Computed values

| Compound | Symmetry | Case | Theory | Result |
|---|---|---|---|---|
| stibnite-type BiSbSe3 | - | arsenic atom occupying a bismuth lattice site | the study of a defect in HSE06 (with r2SCAN+rVV10's lattice and size correction) | depth of the defect donor level from the conduction band edge (HSE06 hybrid functional) 1.12 eV; HSE06 energy separation between the deepest defect level and the nearest band edge 0.32 eV |
| HfO2 | Pca21 | V on Hf's site | the study of a defect in HSE06 (with r2SCAN's lattice and size correction) | depth of the defect donor level from the conduction band edge (HSE06 hybrid functional) 4.46 eV; acceptor transition level of the defect above the valence band maximum (HSE06) 2.34 eV; HSE06 energy separation between the deepest defect level and the nearest band edge 2.34 eV |
| Al3LaO6 | C2/c, no. 15 | bromine atom occupying an oxygen lattice site | the study of a defect in HSE06 (with r2SCAN's lattice and size correction) | depth of the defect donor level from the conduction band edge (HSE06 hybrid functional) 0.82 eV; acceptor transition level of the defect above the valence band maximum (HSE06) 4.89 eV; HSE06 energy separation between the deepest defect level and the nearest band edge 0.82 eV |
| calcium-ferrite-type CaGa2O4 | Pnma | Ga vacancy | the study of a defect in HSE06 (with r2SCAN's lattice and size correction) | depth of the defect donor level from the conduction band edge (HSE06 hybrid functional) 3.54 eV; acceptor transition level of the defect above the valence band maximum (HSE06) 1.55 eV; HSE06 energy separation between the deepest defect level and the nearest band edge 2.05 eV |